Computed values

Crystal & Symmetry & System & Functional & Average outward breathing displacement of the defect's nearest neighbours [Å] & Largest displacement of a host atom [Å] \\
\hline
MgTaRh2 & I4/mmm, no. 139 & neutral vacancy on the Rh sublattice (V(Rh)), 32-atom supercell & r²SCAN & -0.031 & 0.107 \\
Fe4Co3 & I4/mmm, no. 139 & neutral vacancy on the Fe sublattice (V(Fe)) (next to 4 Co and 4 Fe), 35-atom supercell & GGA-PBEsol & -0.058 & 0.076 \\